First-principles data

According to PBEsol on r²SCAN+rVV10 geometries, a short-circuited Pt(001)/PbTiO3(001)/Pt(001) capacitor with a tetragonal P4mm film (17 cation planes thick, ending in PbO, fcc Pt strained to fit the film, abrupt single-domain model, with Sr in place of all the outermost cations at its top interface) (remark: not checked against measurements) has an energy difference between the polarities (polarized up minus down) of 0.36 J/m². At the r²SCAN+rVV10 level, a shorted capacitor of polar (Pca21) Hf0.5Zr0.5O2 (001) between Ti-ended TiN(111) electrodes (8 cation planes thick, ordered alloy, rock-salt TiN strained to fit the film, abrupt single-domain model, polarization counted from cubic fluorite, with 1/6 O removed for each outermost cation at its top interface) (remark: not checked against measurements) shows an energy difference between the polarities (polarized up minus down) of 0.11 J/m² and a voltage on the top electrode that makes both polarities equally stable (to first order) of -0.12 V. According to RPBE on r²SCAN+rVV10 geometries, a SrRuO3/t-PbTiO3 (P4mm)/SrRuO3 (001) junction with SrO-terminated electrodes at zero bias (short circuit) (17 cation planes thick, ending in TiO2, cubic perovskite SrRuO3 strained to fit the film, abrupt single-domain model, with Hf in place of all the outermost cations at its top interface) (remark: not checked against measurements) has an energy difference between the polarities (polarized up minus down) of 0.38 J/m². At the PBEsol with a finer k-mesh on r²SCAN+rVV10 geometries level, a shorted capacitor of polar (Pca21) Hf0.5Zr0.5O2 (001) on W(110) and under Mo(110) (8 cation planes thick, ordered alloy, bcc W and bcc Mo strained to fit the film, abrupt single-domain model, polarization counted from cubic fluorite) (remark: not checked against measurements) shows an energy difference between the polarities (polarized up minus down) of 0.15 J/m². According to LDA on r²SCAN+rVV10 geometries, a SrRuO3/t-BaTiO3 (P4mm)/SrRuO3 (001) junction with RuO2-terminated electrodes at zero bias (short circuit) (17 cation planes thick, ending in BaO, cubic perovskite SrRuO3 strained to fit the film, abrupt single-domain model, with Ca in place of all the outermost cations at its top interface) (remark: not checked against measurements) has an energy difference between the polarities (polarized up minus down) of 0.00 J/m².